First-principles data

Compound	Space group	Case	Method	Remark	Result
La3AlGe	Pm-3m	-	PW91	-	density of states within about 0.2 eV of the Fermi level 1.093 states/eV per atom
Be	P4_2/mnm	-	AM05	-	density of states within about 0.2 eV of the Fermi level 0.079 states/eV per atom
C15 LaNi2	-	-	PBE	-	density of states within about 0.2 eV of the Fermi level 0.584 states/eV per atom
Si4TiV	F222	+1% (100) biaxial strain	AM05	-	density of states within about 0.2 eV of the Fermi level 0.351 states/eV per atom
Co4PtGe	P-6m2	on the lattice of Co4NiGe	LDA	-	density of states within about 0.2 eV of the Fermi level 1.271 states/eV per atom; spin polarisation near the Fermi level -40.83 %; largest spin moment on one atom 1.271 μB
hcp Re	P6_3/mmc	-	PBEsol	doubtful	density of states within about 0.2 eV of the Fermi level 0.846 states/eV per atom
rock salt LaP	Fm-3m	[110]–[001] shear strain: +3.6%	PBE+D3	doubtful	density of states within about 0.2 eV of the Fermi level 0.096 states/eV per atom
NiSi2	P-3m1	-	PBEsol	-	density of states within about 0.2 eV of the Fermi level 0.288 states/eV per atom; mean Fermi velocity 9.797 10⁵ m/s
Au2Ga	I4/mmm	-	rev-vdW-DF2	-	density of states within about 0.2 eV of the Fermi level 0.322 states/eV per atom; mean Fermi velocity 10.03 10⁵ m/s
ordered TiCl1.5I1.5	Amm2	-	optB88-vdW	doubtful	density of states within about 0.2 eV of the Fermi level 0.545 states/eV per atom
Ag3Cd3Sn2	Pmm2	[001]–[100] shear strain: +2.25%	PBE+D3	-	density of states within about 0.2 eV of the Fermi level 0.313 states/eV per atom
In4N3Sb	P3m1	-	optB88-vdW	-	density of states within about 0.2 eV of the Fermi level 0.207 states/eV per atom
L12 NbRu3	Pm-3m	-0.8% biaxial strain in the (001) plane	r2SCAN	-	density of states within about 0.2 eV of the Fermi level 1.046 states/eV per atom; mean Fermi velocity 5.145 10⁵ m/s; energy relative to the unstrained cell 1.954 meV/atom; mean in-plane stress, positive in tension -2.950 GPa
ordered Sn0.5Ge0.5	Imm2	ε_[010] = +2.4%, uniaxial	LAK	-	density of states within about 0.2 eV of the Fermi level 0.034 states/eV per atom
ordered NiAs0.5Sb0.5	P-6m2	pressure: 8 GPa	SCAN	-	density of states within about 0.2 eV of the Fermi level 0.389 states/eV per atom; mean Fermi velocity 6.972 10⁵ m/s
Hf2N4NbTi	Cmmm	+1% biaxial strain in (001), no Poisson relaxation	PBE	-	density of states within about 0.2 eV of the Fermi level 0.413 states/eV per atom